Calculated properties

## BiSbTe$_3$, neutral missing Te atom (next to 3 Bi and 3 Sb) in a sheet, supercell of 20 atoms
PBE0@PBE results
remark: doubtful
electron affinity: 4.03 eV